Task: estimate the r2SCAN+rVV10 result for monoclinic Ce2LiBr6 in C2/m.
Answer: mean atomic volume 31 A^3/atom